Simulation summary

| Formula | Space group | System | Theory | Isotropic average of κ_ph at T = 300 K from the Peierls-Boltzmann equation at the PBEsol level [W/m-K] | Lattice thermal conductivity along the least conductive direction at 300 K (BTE, PBEsol) [W/m-K] | PBEsol-BTE phonon thermal conductivity anisotropy factor (maximum/minimum) at T = 300 K | PBEsol-BTE average phonon linewidth normalized by frequency at 300 K [%] | Relative contribution of phonon coherences to the lattice thermal conductivity at 300 K (BTE, PBEsol) [%] |
|---|---|---|---|---|---|---|---|---|
| tetragonal AgZn2InTe4 | I-42m | temperature: 300 | Boltzmann equation in PBEsol | 4.33 | 4.17 | 1.06 | 1.77 | 1.96 |